Simulation summary

vdW-DF3-opt2 predicts that AsTeI in P6_3mc has a net moment of 0.00 μB/atom.
HSE06 gives InTlCl6 in R-3 a theoretical least direct gap of 2.50 eV.